DFT results

Rb₂NaAs(101̄0) surface (P6₃/mmc, hexagonal), 9.3 Å slab by HSE06 → calculated band gap Eg 0.27 eV
WRuNiSi₃ (R3m, rhombohedral) by LDA → calculated band gap Eg 0.15 eV
ZrIrP (Pnma), (100) surface, 16.2 Å film by PBEsol → calculated band gap Eg 0.00 eV
Sc₂HfCu(110) surface (P4/mmm, tetragonal), 6.7 Å slab by HSEsol+SOC → calculated band gap Eg 0.00 eV
HgZn₃SSe₃(010) surface (Cm, monoclinic), 10.0 Å slab by HSE06 → calculated band gap Eg 2.27 eV
Fe₄CoPd₂Ni (I4/mmm, tetragonal) by HSE06 → calculated band gap Eg 0.00 eV
Ag₃MnF₇(010) surface (Cm, monoclinic), 7.1 Å slab by HSE06 → calculated band gap Eg 2.88 eV
Zr3NbFe4P4 (Pm) by HSE06 → calculated band gap Eg 0.00 eV
calcium metagermanate perovskite (Pnma, orthorhombic) by PBEsol → calculated band gap Eg 2.34 eV
PtCu₆ (I4/mmm, tetragonal) by HISS → calculated band gap Eg 0.00 eV
FeNb2O6 (C2/m), (001) surface, 11.9 Å film by HISS → calculated band gap Eg 4.20 eV [experiment: bulk FeNb2O6 (columbite, Pbcn): optical gap 2.08 eV (Fe2+ to Nb5+ charge-transfer transition)]
Ir2Co3 (I4/mmm) by PBEsol → calculated band gap Eg 0.00 eV